Simulation summary

Task: estimate the r2SCAN meta-GGA result for Na8Mg2In4SnGeTeSe4S11 in P1.
Answer: mean atomic volume 21.7 Å^3/atom

Q: What does r2SCAN meta-GGA give for Sr4Ta6O19 in I23?
A: The E_f is -3.23 eV per atom.

Q: What does HSE06 hybrid DFT give for ordered Hg0.2Cd0.8Se in P3m1?
A: The calculated direct band gap is 0.94 eV.

Task: estimate the r2SCAN+rVV10 result for Cs4Ge11Si12 in Pm-3n.
Answer: mass density 4.56 g/cm3, energy above the convex hull of competing phases 93 meV per atom, cohesive energy (E_coh) 3.92 eV per atom and D(EF) 0.40 per eV per atom

Q: What does r2SCAN meta-GGA give for CrO2 in Pbca?
A: The mass density is 4.74 g/cm3, the energy above the convex hull of competing phases is 62 meV per atom and the cohesive energy (E_coh) is 5.18 eV per atom.
In experiments on CrO2 (P42/mnm), the density is 4.9 g/cm³ and the cohesive energy is 5.16 eV per atom.

Task: estimate the r2SCAN+U result for a (011)-oriented ordered Hf0.5Ti0.5O2 surface in P2/c.
Answer: E_surf 1.46 J/m²

Task: estimate the r2SCANh result for BaPdSe2 in Cmcm.
Answer: calculated Eg 1.02 eV

Task: estimate the a fit to the RPA's screening (on r2SCAN's bands) result for Ti2OsIr2Ge2 in R3m.
Answer: screening parameter 1.49 Å⁻¹

Task: estimate the r2SCAN meta-GGA result for the strontium lanthanum vanadium oxide Sr2LaV2O7 in Cmcm.
Answer: maximum local moment m_max 1.13 μB, saturation magnetization 0.00 T and magnetic energy difference ΔE = E_other − EFM (lowest-energy other order) -19 meV per magnetic atom

Task: estimate the r2SCAN meta-GGA result for Ba3Si6O12N2 in Cm.
Answer: shear modulus 45 GPa and Young modulus 116 GPa

Q: What does HSE06 hybrid DFT give for Ho(OH)3 in P63/m (remark: 4f levels left out)?
A: The calculated direct band gap is 5.52 eV.

Task: estimate the HSE06+D3 result for CdAlSbTe in R3m.
Answer: calculated Eg 2.01 eV

Task: estimate the DFT (PBEsol) result for LaNb3O9 in C2/m.
Answer: mean atomic volume 12.0 Å^3/atom

Q: What does r2SCAN meta-GGA give for Ba2LaIn4B4N4 in R3m?
A: The mass density is 5.03 g/cm3, the energy above the convex hull of competing phases is 114 meV per atom, the cohesive energy (E_coh) is 5.07 eV per atom and the D(EF) is 0.37 per eV per atom.

Task: estimate the an estimate of Ce³⁺'s light (r2SCAN+U ΔSCF and a learned potential's force constants) result for CaAl2ON2 in Cmc21.
Answer: estimated Ce³⁺ Stokes shift 0.40 eV and predicted full width at half maximum of each of the two Ce³⁺ emission sub-bands at 300 K 259 meV

Task: estimate the r2SCAN meta-GGA result for the cesium yttrium fluoride CsY3F10 in Fm-3m.
Answer: shear modulus 46 GPa and Young modulus 120 GPa